First-principles data

Within PBEsol, the (101) surface of V5Cr4Ni (space group P4/mmm) (8.5 Å film) is found to have a workfunction of 3.83 eV.
The (0 0 1) face of Ca-Cu-In compound CaCu2In (space group #51) (thickness t = 21.5 Å) was studied in HISS, where its density of states within about 0.2 eV of the Fermi energy equals 0.367 states/eV per atom.
The (101) surface of Fe5Ir (space group P4/mmm) (10.7 Å film) was studied in r2SCAN, where its surface energy γ equals 2.62 J/m².
Within HSE06, the (11-20) face of cesium potassium sodium telluride (CsKNa2Te2) (space group #164) (thickness t = 10.7 Å) is found to have an ionization potential of 4.37 eV.
Mn_Ti (3-fold site) in hafnium titanium nitride (Hf2Ti3N4) (space group #164) (substituted fraction x = 1/12) was studied in r2SCAN+rVV10, where its substitutional energy equals 1.46 eV.
the Y-Ir-Ga compound Y2IrGa3 (space group #194) was studied in r2SCAN, where its volume equals 18.6 Å³ per atom.
The (010) surface of Ti3Se4 (space group C2/m) (5.2 Å film) was studied in HSE06 (remark: doubtful: it includes the strain energy of another functional's geometry), where its surface energy γ equals 0.54 J/m².
1T-TiSSe was studied in r2SCAN+D3(BJ), where its formation energy equals -1.45 eV/atom.
platinum tantalum sulfide (PtTa2S6) (space group #12) was studied in rVV10, where its volume equals 20.0 Å³ per atom.
Within r2SCAN, the (0 0 1) face of silver sulfide (Ag2S) (space group #19) (thickness t = 10.6 Å) is found to have a theoretical band gap of 0.41 eV. Experiment gives bulk Ag2S (α, monoclinic) a band gap of 1.0 eV (298 K, approximate).
Within HSE06, TlO3Cl (space group #160) (remark: doubtful: it relaxed to a cell whose proportions differ from the given one's by over 8%) is found to have a theoretical band gap of 5.60 eV.
Neutral Ti_Ta in Ti-Ta-Co-Al compound TiTaCo2Al4 (space group #99) (relative to the pure elements, supercell of 32 atoms) was studied in vdW-DF (remark: doubtful: it includes the strain energy of another functional's geometry), where its formation energy E_f equals -0.56 eV.